DFT results

cubic K$_{2}$Te (110)/tetragonal AuBr (001), fit 2 by r2SCAN+rVV10 → work of separation 0.241 J/m², shortest distance across 3.15 Å, interface dipole -0.671 eV
tetragonal Ta$_{3}$B$_{2}$ (100) contact on orthorhombic Zn$_{2}$SnO$_{4}$ (001) [spinel (100)] by r2SCAN+rVV10 with HSE06 band edges (remark: this method failed a lab check: a barrier's change between two metals on one substrate) → electron barrier -0.171 eV, hole barrier 2.99 eV
CdI$_{2}$/In2Se3-oct bilayer by r2SCAN+rVV10 with HSE06 band edges (remark: this method failed a lab check: barrier for holes) → hole barrier from the lower sheet into the upper -0.204 eV
I4/mmm Bi2O2Te(103) on P63mc BeO(10-10) by r2SCAN+rVV10 → work of separation 1.07 J/m², shortest distance across 1.66 Å, interface dipole -0.601 eV
hexagonal AlN (11-20)/cubic CuCl (110) by r2SCAN+rVV10 → work of separation 1.26 J/m², shortest distance across 1.93 Å, interface dipole -1.16 eV
hexagonal NiSb (10-11)/monoclinic ZrO$_{2}$ (111) by r2SCAN+rVV10 (remark: this method failed a lab check: work of separation) → work of separation 1.07 J/m²
orthorhombic BeAl$_{2}$O$_{4}$ (100)/orthorhombic SrBi$_{2}$Ta$_{2}$O$_{9}$ (110) by r2SCAN+rVV10 → work of separation 1.99 J/m², shortest distance across 1.75 Å, interface dipole 0.216 eV
hexagonal Ti (10-10) contact on tetragonal La$_{2}$Pd$_{2}$O$_{5}$ (110) by r2SCAN+rVV10 with HSE06 band edges (remark: this method failed a lab check: a barrier's change between two metals on one substrate) → electron barrier 1.10 eV, hole barrier 1.76 eV
GaAs$_{0.5}$Sb$_{0.5}$/Al$_{0.3125}$Ga$_{0.6875}$As$_{0.9375}$Sb$_{0.0625}$ heterojunction on a (001) In$_{0.05}$Ga$_{0.95}$As substrate by HSE06 with spin–orbit coupling → electron barrier from the first layer into the second -0.0202 eV, hole barrier from the first layer into the second 0.703 eV, calculated first layer's gap 0.863 eV, calculated second layer's gap 1.55 eV
TaS$_{2}$/ML InSe junction by r2SCAN+rVV10 with HSE06 band edges (remark: this method failed a lab check: a barrier's change between two contacts, against spectra) → electron barrier 1.77 eV, hole barrier 0.637 eV
cubic ThP (100)/cubic Ge (100), fit 4 by r2SCAN+rVV10 (remark: this method failed a lab check: work of separation) → work of separation 1.49 J/m²
tetragonal Ti$_{3}$MnN$_{4}$ (space group I4/mmm) by r²SCAN → largest atomic moment 3.43 μB, magnetisation 0.00 T, size of the spin polarisation at Fermi level 0.00 %, lead of parallel spins over the best other order -25 meV per magnetic atom
BaSi electrode on a-HfSiO$_{4}$ by r²SCAN (remark: a learned potential made the glass; this method failed a lab check: effective work function on HfO₂) → effective work function 3.65 eV
P6/mmm TiB2(10-12) on Fm-3m MgO(100) by r2SCAN+rVV10 (remark: this method failed a lab check: work of separation) → work of separation 1.98 J/m²
Ti$_{5}$Ge$_{3}$ deposited on ZnS (001) by r2SCAN with HSE06 band edges (remark: this method failed a lab check: a barrier's change between two contacts on one III–V crystal; this method failed a lab check: a barrier's change between two nitrides or other such compounds on Si or Ge) → electron barrier 1.52 eV, hole barrier 1.83 eV
tetragonal FePd (001) contact on cubic SrO (100) by r2SCAN+rVV10 with HSE06 band edges (remark: this method failed a lab check: a barrier's change between two metals on one substrate) → electron barrier 0.948 eV, hole barrier 3.83 eV
cubic HgF$_{2}$ (111) grown on hexagonal MoTe$_{2}$ (0001) by r2SCAN+rVV10 with HSE06 band edges → valence offset (film less substrate) -2.16 eV, conduction offset (film less substrate) -0.885 eV
Fm-3m Pb(110) on R-3c InF3(0001) by r2SCAN+rVV10 (remark: this method failed a lab check: work of separation) → work of separation 0.578 J/m²
tetragonal RuO$_{2}$ (110)/rhombohedral Mo$_{3}$Te$_{4}$ (10-11) by r2SCAN+rVV10 → work of separation 0.872 J/m², shortest distance across 2.02 Å, contact potential 0.429 eV
TaVC (space group Pnma) by r²SCAN → formation energy -0.59 eV/atom
rhombohedral Al$_{2}$O$_{3}$ (01-12) grown on orthorhombic YFeO$_{3}$ (110) by r2SCAN+rVV10 with HSE06 band edges → valence offset (film less substrate) -1.01 eV, conduction offset (film less substrate) 3.55 eV
cubic MgO (100)/cubic ZnCr$_{2}$O$_{4}$ (100) by r2SCAN+rVV10 → shortest distance across 1.97 Å, interface dipole -1.27 eV
Fm-3m Al(111) on Cmc21 Mg2PN3(100), fit 2 by r2SCAN+rVV10 (remark: this method failed a lab check: work of separation) → work of separation 1.35 J/m²
trigonal AlPO$_{4}$ (10-10)/orthorhombic AlGaN$_{2}$ (100) [wurtzite (11-20)] by r2SCAN+rVV10 → work of separation 1.10 J/m², shortest distance across 1.85 Å, interface dipole 2.10 eV